formula, symmetry, case, functional, electron affinity (EA) [eV]
cubic magnesium germanide, -, "(110) slab, terminated by a half layer of Mg₂Ge over Mg₂Ge, from the bulk band edges", DFT-r2SCAN, 3.36
molybdenum dinitride (MoN₂), P6̄m2, "(101̄2) slab, terminated by MoN over N, from the bulk band edges", DFT-HSE06, 2.90
Cu3VO4, I-42m, "(001) surface, ending in half a plane of Cu over 2 O, from the bulk band edges", DFT-r2SCAN, 3.92
lanthanum oxyselenide (La₂O₂Se), P3̄m1, "(0001) slab, terminated by O over La, from the bulk band edges", DFT-r2SCAN, 1.82
cubic SrZrO3, Pm-3m, "(210) surface, ending in half a plane of SrO over ZrO2, from the bulk band edges", DFT-HSE06, 0.50
Ni₂Ba₂ClF₇, P2₁/m, "(100) slab, terminated by 2 F over 2 F and Ba, from the bulk band edges", DFT-HSE06, 1.72
La₂BaTe₄, Cmcm, "(001) slab, terminated by BaTe over Te, from the bulk band edges", r2SCAN+rVV10, 4.05
silver(I) tetrafluoroborate (AgBF₄), Pnma, "(210) slab, terminated by F over F, F and AgBF, from the bulk band edges", DFT-r2SCAN, 4.23
SrCa2V2O8, R-3, "(01-15) surface, ending in O over O and O, from the bulk band edges", DFT-HSE06, 3.00
yttrium dioxymonocyanamide (Y₂O₂(CN₂)), P3̄m1, "(101̄0) slab, terminated by a half layer of CN₂ over YO, from the bulk band edges", DFT-r2SCAN, 1.60
Ca₂O₅S, C2/m, "(100) slab, terminated by O over 2 O, S, O, Ca and Ca, from the bulk band edges", DFT-r2SCAN, 3.22
PtAg₂F₆, R3̄, "(0001) slab, terminated by 3 F over Ag, from the bulk band edges", DFT-HSE06, 4.55
Ca3CuIrO6, C2/c, "(11-1) surface, ending in Ca over CaO2, from the bulk band edges", DFT-r2SCAN, 2.60
GaBr2, Pnna, "(101) surface, ending in Ga over Br, from the bulk band edges", r2SCAN+rVV10, 3.34
Ca₂BaSb₂, P3̄m1, "(0001) slab, terminated by Ca over Sb, from the bulk band edges", r2SCAN+rVV10, 1.83
Tutton's salt K₂Fe(SO₄)₂·6H₂O, -, "(001) slab, terminated by H (out of OH₂) over H, OH (out of OH₂), 2 O, H, K, SO₂H, O, H, FeO₂, H, O, SO₂H, K, H, 2 O, OH₂, H, H, OH₂ and 2 O, from the bulk band edges", r2SCAN+U, 1.45
InLaTeO₆, P312, "(112̄2) slab, terminated by O over O, from the bulk band edges", DFT-HSE06, 3.51
Cu2ZnSiSe2S2, C2, "(001) surface, ending in half a plane of Zn over Se, from the bulk band edges", DFT-r2SCAN, 3.91
Pb2MoO5, C2/m, "(100) surface, ending in O over Mo, from the bulk band edges", DFT-HSE06, 4.19
barium tetragermanate (BaGe₄O₉), P321, "(101̄0) slab, terminated by 2 O over BaGe₂O, from the bulk band edges", DFT-HSE06, 3.94
Hg3BeS4, I-42m, "(102) surface, ending in S over Hg3BeS2, from the bulk band edges", DFT-HSE06, 4.94
AgInTe2, I-42d, "(101) surface, ending in Te over In, Te and In, from the bulk band edges", r2SCAN+rVV10, 4.65
M'-ytterbium tantalate, -, "(010) slab, terminated by 2 O over Yb, from the bulk band edges", DFT-HSE06, 4.22
Nb₂CuLaO₇Br, P4/mmm, "(001) slab, terminated by a half layer of CuBr over O, from the bulk band edges", DFT-r2SCAN, 6.38